1. rhombohedral GaAlInScO6 (space group R3, #146): LAK energy of mixing from ScInAl2O6 and ScInGa2O6 in the R3 structure 7.070 meV/atom